{"compound": "α-cristobalite SiO₂(101) slab bearing 4.9 single silanols (≡Si-OH) per square nanometer of surface", "system": "band of the Si-O stretch of OH bonded to Si (mixed with the bend of OH bonded to Si; motion of the slab's own bonds; the lower in wavenumber of 2 such; one mode per cell) at the reacting site after the step O-SiMe3* + BCl3 → O-BCl2* + SiMe3Cl (earlier: SiMe3(NMe2) binds at O-H and loses NMe2 as HNMe2), 1.6 nm² per periodic cell", "method": "PBEsol", "remark": "such values missed their lab check in r2SCAN+rVV10; the product may have lower forms", "ν̃_harm [cm^-1]": 881}